zinc-blende GaAs (F-43m), Mn on Ga's site, charge -1, spin 5/2, about Td symmetry, nucleus: Ga with 4 As at 2.42 to 2.47 Å, 4.02 Å from the atom with the most spin, mean of 12 alike by PBEsol on HSE06 geometries => Voronoi spin population of the atom 0.017 electrons
SiH2OC(CH3)(CHC(CH3)(O)) adsorbed on Rh(100) by rev-vdW-DF2 (remark: some starts fell apart, so it may be short-lived) => q_ads (Bader) -0.11 e, work function change upon adsorption at one adsorbate per 1.16 nm² -0.64 eV, ω_max of the adsorbate (harmonic) 3057 cm^-1
isolated slab with 2 metal-atom layers built from bulk ferroelectric Pca21 ZrO2 in the (111) orientation, polar axis along c, 4 × (O → 2 F) per face per 46 Å² cell, face polarity as cut by LDA on r²SCAN+rVV10 geometries (remark: not checked against measurements; the film left that phase as it relaxed, and what it became depends on the search; the phase may yet survive in DFT) => vacuum level of the positively polarized surface relative to the negatively polarized surface -0.11 eV
aqueous acid attack by H3O⁺ on cluster-modeled SiO2 (Si(OSiH3)(OH)2-OSiH3) with hydrolytic Si-O bond rupture, associative pathway, 2 additional explicit waters, etchant concentration 1 mol/L by PBE0-D3(BJ)/SMD//B3LYP-D4 (remark: this method missed its lab check; the change with temperature is unreliable; probably too high, as the hydronium must stay beside the bond) => log10 of the reaction rate per bond in 1/s from the Eyring equation at 80 °C with 1 M etchant -1.4, log10 of the reaction rate per bond in 1/s from the Eyring equation at 160 °C with 1 M etchant -0.4
a-In-Zn-O (cation ratio In:Zn = 2:1), In atom (bonded to 6 O; 3.76 Å from the defect) at interstitial H (charge +1; as a hydroxyl; nearest metals In at 2.6 Å, Zn at 2.6 Å, In at 2.7 Å, In at 2.7 Å and In at 3.0 Å) by LAK on r²SCAN geometries (remark: such values missed their lab check, which had only other elements; a learned potential made the glass; includes a lasting rearrangement of the glass) => ¹¹⁵In quadrupolar coupling constant C_Q -197 MHz
the aqueous cleavage of the Sn-O bond of Sn(OH)3-OSn(OH)3 (a cluster model of SnO2) by acid hydrolysis with H3O⁺, 3 further explicit waters, etchant at 1 mol/L, hydrolysis by LC-ωPBE-D3(BJ)/SMD//B3LYP-D4 (remark: this method missed its lab check; the metal has fewer neighbors than in many solids, so may react far more easily than its film; the metal may hold too few waters; ωB97M-V's barriers on metals are below measured ones; forms with a further bridge, which can be much lower, were left out) => overall free-energy barrier ΔG‡ (25 °C, largest climb from the reactants or any earlier minimum) 47.4 kJ mol⁻¹, log10 of the reaction rate per bond in 1/s from the Eyring equation at 25 °C with 1 M etchant 4.5
a shorted capacitor of wurtzite Al0.67Sc0.33N (0001) between Mo(110) electrodes, 8 cation planes thick, ordered alloy with zigzag chains of the rarer cation, bcc Mo strained to fit the film, abrupt single-domain model, with Al in place of the metal of the electrode's first plane at its top interface, polarized toward the top interface by TASK on r²SCAN+rVV10 geometries (remark: not checked against measurements; an electrode reconstructed) => out-of-plane electric field in the film (negative when opposite to the polarization) 2.2 MV/cm
rutile TiO2 supercell (24 formula units) containing 1 oxygen vacancy and 2 In substituting for Ti, most stable of the configurations tested, unstressed, P1 space group by DD-PBE0 on r²SCAN+rVV10 geometries (remark: not checked against measurements; the rutile cell can't hold a distortion that may lower it) => computed band gap 3.4 eV